r2SCAN predicts that Ti4GeC2Sb (P-6m2) has a resistivity times mean free path along worst axis of 25.2 ×10⁻¹⁶ Ω m². r2SCAN gives intermetallic MgAg3Au4 (I4/mmm) a resistivity times mean free path along worst axis of 11.0 ×10⁻¹⁶ Ω m².